Relaxed structures from a DFT study of these cases:
- a 2-atom Sn cluster on β-Si3N4(10-10) with 4.5 NH2 and 4.5 NH per nm²
- a single Sn adatom on β-Si3N4(10-10) with 4.5 NH2 and 4.5 NH per nm²
- a 3-atom Sn cluster on β-Si3N4(10-10) with 4.5 NH2 and 4.5 NH per nm²
- a 4-atom Sn cluster on β-Si3N4(10-10) with 4.5 NH2 and 4.5 NH per nm²
- a 5-atom Sn cluster on β-Si3N4(10-10) with 4.5 NH2 and 4.5 NH per nm²
- a 6-atom Sn cluster on β-Si3N4(10-10) with 4.5 NH2 and 4.5 NH per nm²

They can include metastable forms and reference structures, such as a clean host or a free molecule. Learned potentials proposed many of the starting structures, and made any amorphous part.

A slab (H30N54Si36Sn6), relaxed in r2SCAN+rVV10 with the first 48 atoms held:
126
Lattice="11.5584 0 0 -1.5723 11.451 0 0 0 27.6" pbc="T T F"
H 10.956 0.417 2
H 8.768 2.326 2
H 6.58 4.234 2
H 4.391 6.142 2
H 2.203 8.051 2
H 0.014 9.96 2
H 4.838 0.961 3.159
H 2.649 2.87 3.159
H 0.461 4.778 3.159
H 9.831 6.686 3.159
H 7.642 8.595 3.159
H 5.454 10.504 3.159
Si 10.872 0.317 3.477
Si 8.683 2.225 3.477
Si 6.495 4.134 3.477
Si 4.306 6.042 3.477
Si 2.118 7.951 3.477
Si -0.071 9.859 3.477
N 5.232 0.477 3.956
N 9.247 0.663 3.975
N 3.044 2.386 3.956
N 7.058 2.571 3.975
N 0.855 4.294 3.956
N 4.87 4.48 3.975
N 10.225 6.203 3.956
N 2.681 6.388 3.975
N 8.037 8.111 3.956
N 0.493 8.297 3.975
N 5.848 10.02 3.956
N 9.863 10.205 3.975
N 0.355 1.511 4.179
N 9.725 3.42 4.179
N 7.536 5.328 4.179
N 5.348 7.237 4.179
N 3.159 9.145 4.179
N 0.971 11.054 4.179
Si 1.998 1.186 4.629
Si -0.19 3.095 4.629
Si 9.18 5.004 4.629
Si 6.991 6.912 4.629
Si 4.803 8.82 4.629
Si 2.614 10.729 4.629
Si 6.138 1.516 4.997
Si 3.95 3.425 4.997
Si 1.761 5.333 4.997
Si -0.427 7.242 4.997
Si 8.943 9.15 4.997
Si 6.754 11.059 4.997
N 7.26 0.596 5.945
N 5.062 2.499 5.94
N 2.878 4.416 5.944
N 10.062 8.237 5.949
N 7.874 10.146 5.943
N 0.693 6.326 5.952
N 2.085 1.264 6.358
N -0.097 3.176 6.363
N 9.287 5.093 6.361
N 7.117 7.017 6.356
N 4.927 8.933 6.356
N 2.718 10.829 6.357
Si 3.24 0.381 7.311
Si 1.055 2.29 7.309
Si 10.426 4.203 7.317
Si 8.239 6.108 7.317
Si 6.054 8.014 7.309
Si 3.865 9.931 7.307
Si 7.395 0.749 7.665
Si 5.195 2.65 7.659
Si 3.02 4.568 7.668
Si 0.843 6.47 7.681
Si 10.203 8.376 7.673
Si 8.013 10.294 7.66
N 9.05 0.433 8.142
N 6.845 2.331 8.108
N 4.661 4.229 8.128
N 9.658 9.974 8.125
N 2.49 6.15 8.153
N 0.288 8.055 8.151
N 4.159 1.446 8.276
N 1.974 3.359 8.262
N -0.212 5.269 8.282
N 9.16 7.175 8.296
N 6.978 9.088 8.272
N 4.786 10.996 8.28
N 0.166 1.278 8.432
N 9.528 3.196 8.432
N 7.343 5.092 8.409
N 5.165 6.989 8.384
N 2.966 8.913 8.381
N 0.778 10.823 8.421
Si 10.09 1.623 8.844
Si 7.867 3.506 8.843
Si -0.858 11.151 8.843
Si 5.692 5.41 8.855
Si 3.528 7.348 8.87
Si 1.334 9.239 8.851
H 9.357 6.84 9.23
H 3.932 1.471 9.265
H 2.008 3.159 9.257
H -0.149 5.043 9.268
H 7.008 8.875 9.258
H 4.539 11.035 9.259
N 7.698 3.169 10.534
N 5.423 5.215 10.54
N 9.907 1.518 10.616
N 3.336 7.309 10.577
N 1.115 9.14 10.57
N -0.995 10.884 10.599
H -0.379 10.046 10.746
H 8.975 1.97 10.779
H 6.789 2.838 10.834
H 9.817 0.563 10.947
H 5.052 4.335 10.873
H 1.294 8.21 10.942
H 9.633 10.566 10.854
H 3.759 6.492 11.004
H 3.66 8.135 11.063
H 1.7 9.792 11.088
H 8.025 3.869 11.196
H 6.05 5.618 11.222
Sn 2.261 3.283 11.92
Sn 4.126 1.394 12.192
Sn 0.444 5.506 12.168
Sn 11.006 2.573 12.477
Sn 1.408 0.38 12.705
Sn 9.585 4.769 13.374

A slab (H30N54Si36Sn6), relaxed in r2SCAN+rVV10 with the first 48 atoms held:
126
Lattice="11.5584 0 0 -1.5723 11.451 0 0 0 27.6" pbc="T T F"
H 10.956 0.417 2
H 8.768 2.326 2
H 6.58 4.234 2
H 4.391 6.142 2
H 2.203 8.051 2
H 0.014 9.96 2
H 4.838 0.961 3.159
H 2.649 2.87 3.159
H 0.461 4.778 3.159
H 9.831 6.686 3.159
H 7.642 8.595 3.159
H 5.454 10.504 3.159
Si 10.872 0.317 3.477
Si 8.683 2.225 3.477
Si 6.495 4.134 3.477
Si 4.306 6.042 3.477
Si 2.118 7.951 3.477
Si -0.071 9.859 3.477
N 5.232 0.477 3.956
N 9.247 0.663 3.975
N 3.044 2.386 3.956
N 7.058 2.571 3.975
N 0.855 4.294 3.956
N 4.87 4.48 3.975
N 10.225 6.203 3.956
N 2.681 6.388 3.975
N 8.037 8.111 3.956
N 0.493 8.297 3.975
N 5.848 10.02 3.956
N 9.863 10.205 3.975
N 0.355 1.511 4.179
N 9.725 3.42 4.179
N 7.536 5.328 4.179
N 5.348 7.237 4.179
N 3.159 9.145 4.179
N 0.971 11.054 4.179
Si 1.998 1.186 4.629
Si -0.19 3.095 4.629
Si 9.18 5.004 4.629
Si 6.991 6.912 4.629
Si 4.803 8.82 4.629
Si 2.614 10.729 4.629
Si 6.138 1.516 4.997
Si 3.95 3.425 4.997
Si 1.761 5.333 4.997
Si -0.427 7.242 4.997
Si 8.943 9.15 4.997
Si 6.754 11.059 4.997
N 5.06 2.506 5.945
N 2.873 4.415 5.944
N 0.683 6.323 5.947
N 10.062 8.237 5.949
N 7.256 0.6 5.951
N 7.875 10.148 5.953
N 2.127 1.277 6.356
N -0.062 3.191 6.356
N 9.292 5.084 6.352
N 7.101 6.988 6.355
N 4.923 8.9 6.356
N 2.747 10.817 6.356
Si 3.258 0.365 7.301
Si 1.068 2.284 7.303
Si 10.422 4.179 7.305
Si 8.226 6.072 7.307
Si 6.043 7.981 7.312
Si 3.869 9.899 7.31
Si 7.379 0.738 7.68
Si 5.192 2.652 7.671
Si 3.009 4.558 7.668
Si 0.813 6.455 7.67
Si 10.18 8.354 7.675
Si 7.989 10.273 7.681
N 6.827 2.317 8.135
N 4.643 4.233 8.137
N 2.451 6.137 8.127
N 9.018 0.401 8.18
N 0.26 8.031 8.168
N 9.634 9.938 8.168
N 4.15 1.437 8.3
N 1.974 3.344 8.294
N -0.229 5.252 8.277
N 9.132 7.155 8.271
N 6.946 9.067 8.282
N 0.78 10.762 8.35
N 4.763 10.978 8.303
N 0.165 1.239 8.363
N 9.533 3.148 8.377
N 7.347 5.049 8.393
N 5.158 6.962 8.402
N 2.976 8.869 8.388
Si 10.091 1.581 8.849
Si 1.344 9.195 8.838
Si -0.844 11.123 8.789
Si 7.898 3.469 8.862
Si 5.717 5.38 8.874
Si 3.522 7.281 8.852
H 4.458 1.031 9.173
H 2.249 2.962 9.187
H 9.219 6.903 9.249
H 7.091 8.774 9.241
H 5.034 10.592 9.198
H -0.227 5.072 9.271
N 3.426 6.964 10.543
N 10.119 1.384 10.574
N 7.835 3.151 10.554
N 5.67 5.084 10.57
N 1.23 9.095 10.561
N -0.874 11.008 10.578
H 6.909 3.322 10.933
H 0.057 10.792 10.936
H 0.285 0.404 10.968
H 9.182 1.367 10.964
H 10.585 2.163 11.031
H 4.782 5.343 10.985
H 2.509 6.877 10.953
H 0.612 8.417 10.987
H 8.493 3.692 11.106
H 6.416 5.519 11.103
H 2.081 9.174 11.097
H 4.037 7.495 11.155
Sn 9.377 9.514 11.789
Sn 9.336 6.63 12.031
Sn 6.689 8.569 12.153
Sn -0.845 8.453 14.163
Sn 8.247 10.34 14.327
Sn 7.955 7.384 14.498

A slab (H30N54Si36Sn6), relaxed in r2SCAN+rVV10 with the first 48 atoms held:
126
Lattice="11.5584 0 0 -1.5723 11.451 0 0 0 27.6" pbc="T T F"
H 10.956 0.417 2
H 8.768 2.326 2
H 6.58 4.234 2
H 4.391 6.142 2
H 2.203 8.051 2
H 0.014 9.96 2
H 4.838 0.961 3.159
H 2.649 2.87 3.159
H 0.461 4.778 3.159
H 9.831 6.686 3.159
H 7.642 8.595 3.159
H 5.454 10.504 3.159
Si 10.872 0.317 3.477
Si 8.683 2.225 3.477
Si 6.495 4.134 3.477
Si 4.306 6.042 3.477
Si 2.118 7.951 3.477
Si -0.071 9.859 3.477
N 5.232 0.477 3.956
N 9.247 0.663 3.975
N 3.044 2.386 3.956
N 7.058 2.571 3.975
N 0.855 4.294 3.956
N 4.87 4.48 3.975
N 10.225 6.203 3.956
N 2.681 6.388 3.975
N 8.037 8.111 3.956
N 0.493 8.297 3.975
N 5.848 10.02 3.956
N 9.863 10.205 3.975
N 0.355 1.511 4.179
N 9.725 3.42 4.179
N 7.536 5.328 4.179
N 5.348 7.237 4.179
N 3.159 9.145 4.179
N 0.971 11.054 4.179
Si 1.998 1.186 4.629
Si -0.19 3.095 4.629
Si 9.18 5.004 4.629
Si 6.991 6.912 4.629
Si 4.803 8.82 4.629
Si 2.614 10.729 4.629
Si 6.138 1.516 4.997
Si 3.95 3.425 4.997
Si 1.761 5.333 4.997
Si -0.427 7.242 4.997
Si 8.943 9.15 4.997
Si 6.754 11.059 4.997
N 5.066 2.502 5.948
N 2.873 4.408 5.94
N 0.685 6.324 5.946
N 7.258 0.601 5.951
N 10.062 8.239 5.952
N 7.873 10.146 5.951
N 2.114 1.279 6.35
N -0.082 3.186 6.35
N 9.291 5.099 6.355
N 7.105 7.003 6.359
N 4.922 8.91 6.358
N 2.738 10.824 6.355
Si 3.258 0.381 7.302
Si 1.068 2.294 7.291
Si 10.428 4.198 7.301
Si 8.231 6.095 7.314
Si 6.039 7.993 7.319
Si 3.863 9.908 7.313
Si 7.378 0.745 7.678
Si 5.196 2.651 7.676
Si 3.01 4.552 7.663
Si 0.824 6.457 7.672
Si 10.199 8.36 7.68
Si 7.994 10.269 7.676
N 4.648 4.232 8.13
N 2.465 6.13 8.124
N 9.024 0.405 8.161
N 6.839 2.329 8.153
N 0.283 8.038 8.161
N 9.64 9.944 8.165
N 4.161 1.441 8.282
N 1.968 3.349 8.271
N -0.228 5.261 8.286
N 9.15 7.163 8.296
N 6.963 9.063 8.288
N 4.78 10.98 8.28
N 0.157 1.255 8.356
N 9.526 3.165 8.367
N 7.34 5.081 8.405
N 5.151 6.979 8.415
N 2.974 8.885 8.398
N 0.776 10.795 8.36
Si 10.087 1.597 8.783
Si 1.335 9.228 8.85
Si -0.856 11.142 8.78
Si 7.894 3.503 8.856
Si 5.694 5.391 8.868
Si 3.501 7.296 8.864
H -0.081 4.972 9.249
H 9.375 6.807 9.215
H 7.118 8.77 9.242
H 4.022 1.392 9.285
H 1.891 3.246 9.279
H 4.79 10.797 9.272
N 5.585 5.061 10.548
N 3.207 7.089 10.539
N 10.02 1.512 10.56
N 7.883 3.239 10.572
N 1.104 9.182 10.572
N -0.912 11.06 10.556
H 9.089 1.91 10.812
H -0.375 10.203 10.81
H 1.238 0.381 10.92
H 10.688 2.211 10.929
H 4.69 4.778 10.925
H 2.842 6.2 10.861
H 6.95 3.334 10.963
H 1.34 8.273 10.959
H 8.486 3.873 11.09
H 1.681 9.861 11.064
H 6.069 5.649 11.212
H 3.802 7.502 11.242
Sn 0.831 4.146 11.85
Sn 8.852 11.217 11.903
Sn 2.985 2.257 12.151
Sn 0.485 1.592 13.514
Sn 10.84 4.135 14.262
Sn 2.214 3.679 14.631

A slab (H30N54Si36Sn6), relaxed in PBEsol with the first 48 atoms held:
126
Lattice="11.5584 0 0 -1.5723 11.451 0 0 0 27.6" pbc="T T F"
H 10.956 0.417 2
H 8.768 2.326 2
H 6.58 4.234 2
H 4.391 6.142 2
H 2.203 8.051 2
H 0.014 9.96 2
H 4.838 0.961 3.159
H 2.649 2.87 3.159
H 0.461 4.778 3.159
H 9.831 6.686 3.159
H 7.642 8.595 3.159
H 5.454 10.504 3.159
Si 10.872 0.317 3.477
Si 8.683 2.225 3.477
Si 6.495 4.134 3.477
Si 4.306 6.042 3.477
Si 2.118 7.951 3.477
Si -0.071 9.859 3.477
N 5.232 0.477 3.956
N 9.247 0.663 3.975
N 3.044 2.386 3.956
N 7.058 2.571 3.975
N 0.855 4.294 3.956
N 4.87 4.48 3.975
N 10.225 6.203 3.956
N 2.681 6.388 3.975
N 8.037 8.111 3.956
N 0.493 8.297 3.975
N 5.848 10.02 3.956
N 9.863 10.205 3.975
N 0.355 1.511 4.179
N 9.725 3.42 4.179
N 7.536 5.328 4.179
N 5.348 7.237 4.179
N 3.159 9.145 4.179
N 0.971 11.054 4.179
Si 1.998 1.186 4.629
Si -0.19 3.095 4.629
Si 9.18 5.004 4.629
Si 6.991 6.912 4.629
Si 4.803 8.82 4.629
Si 2.614 10.729 4.629
Si 6.138 1.516 4.997
Si 3.95 3.425 4.997
Si 1.761 5.333 4.997
Si -0.427 7.242 4.997
Si 8.943 9.15 4.997
Si 6.754 11.059 4.997
N 5.065 2.502 5.947
N 7.876 10.151 5.948
N 7.262 0.6 5.952
N 2.879 4.418 5.95
N 0.694 6.328 5.96
N 10.066 8.241 5.955
N 2.093 1.269 6.363
N -0.091 3.178 6.369
N 9.291 5.093 6.367
N 7.123 7.014 6.362
N 4.939 8.936 6.361
N 2.728 10.835 6.361
Si 3.256 0.394 7.322
Si 1.068 2.299 7.322
Si 10.438 4.211 7.33
Si 8.25 6.115 7.329
Si 6.068 8.023 7.322
Si 3.882 9.943 7.315
Si 7.408 0.763 7.676
Si 5.206 2.659 7.672
Si 3.028 4.577 7.678
Si 0.851 6.48 7.693
Si 10.213 8.386 7.683
Si 8.022 10.303 7.67
N 6.86 2.348 8.127
N 4.672 4.243 8.135
N 9.667 9.985 8.14
N 9.065 0.447 8.151
N 2.501 6.163 8.166
N 0.3 8.067 8.169
N 4.168 1.457 8.299
N 1.978 3.373 8.286
N -0.212 5.285 8.307
N 9.162 7.188 8.321
N 6.992 9.093 8.3
N 4.802 11.006 8.293
N 7.361 5.108 8.448
N 5.184 6.999 8.413
N 2.987 8.927 8.402
N 0.795 10.835 8.441
N 0.186 1.289 8.461
N 9.547 3.21 8.462
Si 10.106 1.631 8.873
Si 7.885 3.517 8.879
Si 5.703 5.415 8.883
Si 3.543 7.357 8.893
Si 1.353 9.252 8.872
Si -0.843 11.156 8.872
H 9.434 6.788 9.221
H 7.192 8.741 9.234
H 3.939 1.479 9.3
H 1.994 3.187 9.297
H -0.145 5.049 9.303
H 4.628 10.967 9.295
N 9.918 1.521 10.645
N 7.733 3.166 10.578
N 5.409 5.195 10.571
N 3.341 7.303 10.609
N 1.147 9.156 10.603
N -0.971 10.85 10.627
H 8.968 1.985 10.803
H -0.306 10.014 10.758
H 6.807 2.86 10.889
H 4.993 4.309 10.873
H 9.658 10.489 10.87
H 9.845 0.558 10.984
H 3.796 6.466 11
H 1.401 8.225 10.969
H 3.726 8.122 11.084
H 1.724 9.85 11.101
H 8.101 3.857 11.249
H 6.064 5.542 11.271
Sn 2.313 3.224 11.955
Sn 4.156 1.316 12.239
Sn 0.552 5.481 12.179
Sn 11.042 2.568 12.484
Sn 1.407 0.348 12.723
Sn 9.658 4.794 13.358

A slab (H30N54Si36Sn6), relaxed in rev-vdW-DF2 with the first 48 atoms held:
126
Lattice="11.5584 0 0 -1.5723 11.451 0 0 0 27.6" pbc="T T F"
H 10.956 0.417 2
H 8.768 2.326 2
H 6.58 4.234 2
H 4.391 6.142 2
H 2.203 8.051 2
H 0.014 9.96 2
H 4.838 0.961 3.159
H 2.649 2.87 3.159
H 0.461 4.778 3.159
H 9.831 6.686 3.159
H 7.642 8.595 3.159
H 5.454 10.504 3.159
Si 10.872 0.317 3.477
Si 8.683 2.225 3.477
Si 6.495 4.134 3.477
Si 4.306 6.042 3.477
Si 2.118 7.951 3.477
Si -0.071 9.859 3.477
N 5.232 0.477 3.956
N 9.247 0.663 3.975
N 3.044 2.386 3.956
N 7.058 2.571 3.975
N 0.855 4.294 3.956
N 4.87 4.48 3.975
N 10.225 6.203 3.956
N 2.681 6.388 3.975
N 8.037 8.111 3.956
N 0.493 8.297 3.975
N 5.848 10.02 3.956
N 9.863 10.205 3.975
N 0.355 1.511 4.179
N 9.725 3.42 4.179
N 7.536 5.328 4.179
N 5.348 7.237 4.179
N 3.159 9.145 4.179
N 0.971 11.054 4.179
Si 1.998 1.186 4.629
Si -0.19 3.095 4.629
Si 9.18 5.004 4.629
Si 6.991 6.912 4.629
Si 4.803 8.82 4.629
Si 2.614 10.729 4.629
Si 6.138 1.516 4.997
Si 3.95 3.425 4.997
Si 1.761 5.333 4.997
Si -0.427 7.242 4.997
Si 8.943 9.15 4.997
Si 6.754 11.059 4.997
N 7.26 0.597 5.955
N 5.064 2.501 5.951
N 2.878 4.417 5.955
N 0.694 6.328 5.961
N 10.063 8.236 5.958
N 7.874 10.146 5.952
N 2.086 1.266 6.37
N -0.098 3.176 6.374
N 9.287 5.093 6.371
N 7.118 7.018 6.366
N 4.928 8.934 6.365
N 2.719 10.831 6.367
Si 3.25 0.393 7.333
Si 1.063 2.3 7.333
Si 10.434 4.212 7.34
Si 8.25 6.119 7.338
Si 6.064 8.026 7.329
Si 3.875 9.943 7.326
Si 7.41 0.766 7.681
Si 5.209 2.666 7.677
Si 3.032 4.583 7.687
Si 0.856 6.486 7.697
Si 10.218 8.393 7.688
Si 8.028 10.311 7.674
N 6.864 2.353 8.127
N 4.679 4.251 8.147
N 9.677 9.996 8.137
N 9.07 0.455 8.155
N 2.507 6.171 8.175
N 0.307 8.076 8.169
N 4.172 1.459 8.304
N 1.986 3.372 8.292
N -0.2 5.283 8.307
N 9.173 7.19 8.32
N 6.99 9.104 8.298
N 4.799 11.011 8.306
N 5.185 7.013 8.437
N 2.987 8.936 8.43
N 0.186 1.301 8.491
N 9.548 3.22 8.491
N 7.364 5.117 8.464
N 0.797 10.846 8.475
Si 10.102 1.637 8.901
Si 7.881 3.523 8.895
Si 5.706 5.427 8.903
Si 3.543 7.365 8.919
Si 1.349 9.256 8.897
Si -0.846 11.165 8.894
H 3.952 1.474 9.306
H 1.983 3.198 9.302
H -0.164 5.077 9.308
H 9.333 6.88 9.279
H 6.99 8.914 9.299
H 4.564 11.032 9.298
N 7.687 3.169 10.589
N 5.416 5.218 10.596
N 3.337 7.306 10.637
N 1.125 9.134 10.625
N 9.894 1.501 10.675
N -1.005 10.864 10.653
H 8.954 1.953 10.84
H -0.386 10.017 10.802
H 6.772 2.817 10.876
H 5.045 4.321 10.915
H 9.608 10.546 10.894
H 9.81 0.532 10.997
H 3.791 6.482 11.045
H 1.335 8.195 10.985
H 3.68 8.135 11.126
H 1.707 9.798 11.15
H 8.009 3.866 11.272
H 6.066 5.598 11.283
Sn 2.265 3.288 12.007
Sn 0.41 5.529 12.226
Sn 4.167 1.386 12.257
Sn 10.984 2.571 12.603
Sn 1.42 0.36 12.8
Sn 9.527 4.798 13.472

A slab (H30N54Si36Sn6), relaxed in PBEsol with the first 48 atoms held:
126
Lattice="11.5584 0 0 -1.5723 11.451 0 0 0 27.6" pbc="T T F"
H 10.956 0.417 2
H 8.768 2.326 2
H 6.58 4.234 2
H 4.391 6.142 2
H 2.203 8.051 2
H 0.014 9.96 2
H 4.838 0.961 3.159
H 2.649 2.87 3.159
H 0.461 4.778 3.159
H 9.831 6.686 3.159
H 7.642 8.595 3.159
H 5.454 10.504 3.159
Si 10.872 0.317 3.477
Si 8.683 2.225 3.477
Si 6.495 4.134 3.477
Si 4.306 6.042 3.477
Si 2.118 7.951 3.477
Si -0.071 9.859 3.477
N 5.232 0.477 3.956
N 9.247 0.663 3.975
N 3.044 2.386 3.956
N 7.058 2.571 3.975
N 0.855 4.294 3.956
N 4.87 4.48 3.975
N 10.225 6.203 3.956
N 2.681 6.388 3.975
N 8.037 8.111 3.956
N 0.493 8.297 3.975
N 5.848 10.02 3.956
N 9.863 10.205 3.975
N 0.355 1.511 4.179
N 9.725 3.42 4.179
N 7.536 5.328 4.179
N 5.348 7.237 4.179
N 3.159 9.145 4.179
N 0.971 11.054 4.179
Si 1.998 1.186 4.629
Si -0.19 3.095 4.629
Si 9.18 5.004 4.629
Si 6.991 6.912 4.629
Si 4.803 8.82 4.629
Si 2.614 10.729 4.629
Si 6.138 1.516 4.997
Si 3.95 3.425 4.997
Si 1.761 5.333 4.997
Si -0.427 7.242 4.997
Si 8.943 9.15 4.997
Si 6.754 11.059 4.997
N 2.877 4.422 5.95
N 7.26 0.603 5.959
N 5.064 2.51 5.95
N 0.687 6.328 5.955
N 10.062 8.236 5.955
N 7.873 10.148 5.96
N 2.135 1.279 6.362
N -0.054 3.192 6.361
N 9.3 5.088 6.356
N 7.106 6.99 6.36
N 4.926 8.9 6.363
N 2.75 10.817 6.364
Si 3.259 0.365 7.316
Si 1.075 2.285 7.316
Si 10.431 4.184 7.312
Si 8.234 6.076 7.318
Si 6.049 7.983 7.324
Si 3.872 9.9 7.323
Si 7.382 0.739 7.694
Si 5.191 2.651 7.682
Si 3.006 4.557 7.682
Si 0.818 6.459 7.684
Si 10.182 8.353 7.686
Si 7.99 10.274 7.694
N 4.644 4.232 8.149
N 9.02 0.402 8.212
N 6.827 2.317 8.155
N 2.455 6.139 8.156
N 0.262 8.034 8.189
N 9.631 9.934 8.173
N 4.153 1.432 8.338
N 1.987 3.33 8.332
N -0.214 5.244 8.297
N 9.134 7.155 8.296
N 6.937 9.074 8.313
N 4.756 10.983 8.334
N 0.17 1.231 8.373
N 9.538 3.151 8.382
N 7.353 5.049 8.406
N 5.166 6.961 8.419
N 2.982 8.872 8.414
N 0.785 10.766 8.381
Si -0.847 11.111 8.816
Si 10.102 1.589 8.87
Si 7.905 3.47 8.883
Si 5.722 5.375 8.895
Si 3.53 7.283 8.885
Si 1.346 9.197 8.874
H 4.611 0.919 9.098
H 2.444 2.816 9.091
H 5.121 10.525 9.172
H -0.117 4.981 9.277
H 9.251 6.874 9.274
H 7.132 8.739 9.261
N 10.162 1.441 10.612
N 7.848 3.158 10.585
N 5.667 5.062 10.596
N 3.468 6.975 10.586
N 1.234 9.105 10.6
N -0.942 10.982 10.603
H 0.065 0.345 10.94
H 6.901 3.352 10.94
H 9.214 1.521 11.007
H 10.679 2.239 11.001
H 4.751 5.334 10.978
H 2.551 6.935 11.028
H 0.59 8.447 11.043
H 0.003 10.879 11.005
H 8.49 3.761 11.116
H 6.392 5.552 11.133
H 2.099 9.169 11.135
H 4.13 7.498 11.171
Sn 9.457 9.396 11.874
Sn 9.356 6.502 12.033
Sn 6.769 8.419 12.252
Sn -0.739 8.26 14.189
Sn 8.317 10.151 14.435
Sn 8.085 7.203 14.56

A slab (H30N54Si36Sn6), relaxed in rev-vdW-DF2 with the first 48 atoms held:
126
Lattice="11.5584 0 0 -1.5723 11.451 0 0 0 27.6" pbc="T T F"
H 10.956 0.417 2
H 8.768 2.326 2
H 6.58 4.234 2
H 4.391 6.142 2
H 2.203 8.051 2
H 0.014 9.96 2
H 4.838 0.961 3.159
H 2.649 2.87 3.159
H 0.461 4.778 3.159
H 9.831 6.686 3.159
H 7.642 8.595 3.159
H 5.454 10.504 3.159
Si 10.872 0.317 3.477
Si 8.683 2.225 3.477
Si 6.495 4.134 3.477
Si 4.306 6.042 3.477
Si 2.118 7.951 3.477
Si -0.071 9.859 3.477
N 5.232 0.477 3.956
N 9.247 0.663 3.975
N 3.044 2.386 3.956
N 7.058 2.571 3.975
N 0.855 4.294 3.956
N 4.87 4.48 3.975
N 10.225 6.203 3.956
N 2.681 6.388 3.975
N 8.037 8.111 3.956
N 0.493 8.297 3.975
N 5.848 10.02 3.956
N 9.863 10.205 3.975
N 0.355 1.511 4.179
N 9.725 3.42 4.179
N 7.536 5.328 4.179
N 5.348 7.237 4.179
N 3.159 9.145 4.179
N 0.971 11.054 4.179
Si 1.998 1.186 4.629
Si -0.19 3.095 4.629
Si 9.18 5.004 4.629
Si 6.991 6.912 4.629
Si 4.803 8.82 4.629
Si 2.614 10.729 4.629
Si 6.138 1.516 4.997
Si 3.95 3.425 4.997
Si 1.761 5.333 4.997
Si -0.427 7.242 4.997
Si 8.943 9.15 4.997
Si 6.754 11.059 4.997
N 7.258 0.602 5.962
N 5.061 2.507 5.954
N 2.874 4.416 5.953
N 0.685 6.325 5.957
N 10.064 8.239 5.96
N 7.877 10.15 5.964
N 2.128 1.278 6.366
N -0.062 3.193 6.366
N 9.291 5.086 6.362
N 7.1 6.988 6.366
N 4.922 8.899 6.367
N 2.747 10.816 6.367
Si 3.266 0.375 7.322
Si 1.077 2.295 7.323
Si 10.43 4.19 7.325
Si 8.234 6.082 7.329
Si 6.052 7.991 7.334
Si 3.877 9.909 7.331
Si 7.393 0.752 7.698
Si 5.204 2.666 7.686
Si 3.022 4.572 7.684
Si 0.825 6.47 7.688
Si 10.193 8.37 7.694
Si 8.003 10.288 7.701
N 2.47 6.157 8.143
N 9.035 0.42 8.206
N 6.844 2.338 8.15
N 4.662 4.253 8.15
N 0.277 8.05 8.19
N 9.651 9.957 8.19
N 4.159 1.451 8.328
N 1.984 3.358 8.321
N -0.218 5.264 8.305
N 9.142 7.169 8.3
N 6.955 9.081 8.311
N 4.771 10.993 8.331
N 0.182 1.261 8.412
N 9.55 3.172 8.427
N 7.365 5.071 8.447
N 2.997 8.891 8.444
N 0.8 10.784 8.402
N 5.177 6.983 8.457
Si -0.83 11.139 8.844
Si 10.106 1.6 8.899
Si 7.909 3.482 8.91
Si 5.729 5.392 8.923
Si 3.533 7.295 8.901
Si 1.358 9.211 8.889
H 4.461 1.045 9.213
H 2.249 2.977 9.228
H 5.03 10.611 9.241
H -0.227 5.088 9.307
H 9.211 6.928 9.291
H 7.084 8.799 9.285
N 10.123 1.402 10.635
N 7.818 3.136 10.607
N 5.651 5.064 10.623
N 3.414 6.948 10.596
N 1.23 9.095 10.618
N -0.876 11.013 10.638
H 0.248 0.401 11.035
H 9.172 1.386 11.017
H 6.872 3.307 10.964
H 4.739 5.32 11.013
H 2.479 6.851 10.987
H 0.595 8.416 11.041
H 0.061 10.802 11.012
H 10.585 2.195 11.094
H 8.462 3.692 11.18
H 6.379 5.521 11.181
H 4.009 7.492 11.228
H 2.082 9.174 11.17
Sn 9.366 9.476 11.867
Sn 9.319 6.562 12.09
Sn 6.644 8.536 12.224
Sn -0.84 8.398 14.259
Sn 8.22 10.312 14.43
Sn 7.932 7.325 14.58
